Calculated properties

At the r2SCAN+rVV10 level, the reaction O-Si(SiCl3)Cl2* + H2O2 → O-Si(SiCl3)Cl(OOH)* + HCl (co-reactant's ligand exchange; following O-H* + Si2Cl6 → O-Si(SiCl3)Cl2* + HCl; the grafted Si is bonded to one O of the surface; SiCl3 = trichlorosilyl) on α-cristobalite SiO2(101) with 4.9 single silanols per nm² (1.63 nm² cell) shows a highest occupied level of the slab relative to the vacuum level before the reaction of -7.78 eV, a slab LUMO energy relative to vacuum before the reaction step of -1.76 eV, a highest occupied level of the slab relative to the vacuum level after the reaction and removal of any gaseous product of -7.30 eV and an E_LUMO of the reacted slab vs. vacuum (any gas-phase product removed) of -2.47 eV.